Ga_i near the a-HfO₂/a-InGaZn₄O₇ interface (0.1 Å inside a-HfO₂ from interface 2, O coordination number 5 (q = +3) and 5 (q = +1)) was studied in DFT-HSE06 (remark: one site in one model; a metastable level; this method missed its lab check), where its transition level above valence band of amorphous InGaZn4O7 (+2/+1) equals 2.11 eV, its transition level below conduction band of amorphous InGaZn4O7 (+2/+1) equals 0.36 eV, its transition level above valence band of amorphous HfO2 (+2/+1) equals 2.13 eV and its transition level below conduction band of amorphous HfO2 (+2/+1) equals 3.43 eV.